Computed values

Crystal; Case; Functional; Remark; Result
TiN(111), with a full layer of O in the places of the next N, and H on one O in three, carrying the product of O-H* + MoCp2H2 → O-MoH(C5H5)2* + H2; reaction MoH(C5H5)2* + H2 → MoH2(C5H5)* + CpH, cell footprint 0.93 nm², gas pressure set to 10 Pa; transition-state theory on r2SCAN+rVV10; "not checked against measurements; from a constrained structure, not a true saddle; the precursor's own reaction is doubtful; the reference surface relaxed to a lower form; with estimated vibrations"; "log10 of the net rate per site in s⁻¹ at 150 °C, for this reaction in the absence of competing ones -10.4; log10 of the net rate per site in s⁻¹ at 250 °C, for this reaction in the absence of competing ones -7.9; log10 of the net rate per site in s⁻¹ at 350 °C, for this reaction in the absence of competing ones -6.2; log10 of the net rate per site in s⁻¹ at 450 °C, for this reaction in the absence of competing ones -4.9"
clean (111) surface of copper; "reaction HfCpCl3 → Hf(C5H5)Cl2* + Cl* (HfCpCl3 = trichloro(cyclopentadienyl)hafnium) at a full inhibitor layer of acetic acid (bound by AcOH → C2H3O2* + ½ H2; 6.7 per nm²), less one molecule per cell,, cell footprint 1.48 nm², gas pressure set to 10 Pa"; transition-state theory on r2SCAN+rVV10; "not checked against measurements; from a constrained structure, not a true saddle; the inhibitors move aside, over an unknown barrier; the top may be a constrained point on the way into the layer; with estimated vibrations"; "log10 of the reverse rate constant in s⁻¹ at 250 °C 12.8; base-10 logarithm of the per-site forward rate in s⁻¹ at 250 °C, assuming no reverse reaction 4.1"
clean amorphous Al2O3; "bis(ethylcyclopentadienyl)ruthenium adsorbed on a full inhibitor layer of aniline (bound by aniline → C6H6N* + H*; 2.7 per nm²), 1.11 nm² supercell"; ωB97M-V//r2SCAN+rVV10; "not checked against measurements; one patch of a glass that a learned potential made"; adsorption energy of the intact molecule, negative when bound -1.56 eV
methylated a-SiO2 (SiOCH model) with 2.8 Si-CH3 and 1.4 OH per nm²; bis(cyclopentadienyl)nickel adsorbed, 1.45 nm² supercell; r2SCAN+rVV10; "one patch of a glass that a learned potential made; the slab may have a lower form"; "difference in cell dipole moment, after minus before adsorption (positive if its positive end points outward) 0.05 e Å; shift in the adsorption energy due to zero-point vibrations 0.03 eV; ΔS_ads^harm at 250 °C, 1 bar -160 J/(mol K)"
bare Ru(0001); "reaction C2H5S* → C2H5* + S* at a full inhibitor layer of diethyl disulfide (bound by Et2S2 → 2 C2H5S*; 2.5 per nm²), 1.57 nm² cell"; r2SCAN+rVV10; -; "Bader atomic charge of the Ru atom taking part in the reaction, at the transition state 0.10 e; Bader atomic charge of the C atom taking part in the reaction, at the transition state -0.14 e; Bader atomic charge of the S atom taking part in the reaction, at the transition state -0.42 e"
a-HfO2 slab with 6.7 surface OH per nm²; "reaction O-H* + HfCl4 → O-HfCl3* + HCl at a full inhibitor layer of benzotriazole (bound by benzotriazole + OH* → C6H4N3* + H2O; 4.2 per nm²), less one molecule per cell,, 1.19 nm² supercell"; optB88-vdW//r2SCAN+rVV10; "not checked against measurements; one patch of a glass that a learned potential made"; ΔE, separated reactants → separated products -0.60 eV
clean (110) surface of tungsten; "bis(diethylamino)silane adsorbed on a full inhibitor layer of aniline (bound by aniline → C6H6N* + ½ H2; 2.7 per nm²), less one molecule per cell,, 1.48 nm² supercell"; optB88-vdW//r2SCAN+rVV10; not checked against measurements; adsorption energy of the intact molecule, negative when bound -2.01 eV
CoSi2(111) (bare, Si-Co-Si termination); "reaction Ru(tmm)(CO)3 → Ru(tmm)(CO)2* + CO* (with further changes of bonds; Ru(tmm)(CO)3 = tricarbonyl(trimethylenemethane)ruthenium), cell footprint 1.10 nm², gas pressure set to 10 Pa"; transition-state theory on rev-vdW-DF2//r2SCAN+rVV10; "this method missed its lab check on sticking probabilities; a higher saddle may lie on the way; a lower path may exist; a lower, reacted state exists; includes a rearrangement of the surface; the adsorbed molecule has a nearly broken bond"; "Arrhenius activation energy Ea with the adsorbed state as initial state, T = 250 °C 1.04 eV; base-10 logarithm of the unimolecular rate constant from the adsorbed state in s⁻¹ at 250 °C 3.5; base-10 logarithm of the per-site forward rate in s⁻¹ at 250 °C, assuming no reverse reaction 3.4"
native-oxide model for ruthenium consisting of a disordered RuO2 layer on Ru(0001) with 3.8 OH per square nanometre; "reaction AlMe3 → C3H8Al* + H* (by C-H scission; AlMe3 = trimethylaluminium), 1.57 nm² supercell"; RPBE//r2SCAN+rVV10; "not checked against measurements; a structure isn't fully relaxed; its electronic state is in doubt; one patch of a glass that a learned potential made; other bonds change too; the reference surface relaxed to a lower form"; energy change of reaction from isolated reactants to adsorbed products 0.18 eV
Si(100)-(2×1) with one Si–NH2 and one Si–H per dimer and all Si–NH2 sites along the same edge of the row; reaction MoOCl4 → MoCl4* + O*, 1.18 nm² supercell; optB88-vdW//r2SCAN+rVV10; r2SCAN+rVV10 missed its lab check on barriers; TS energy relative to separated reactants -0.57 eV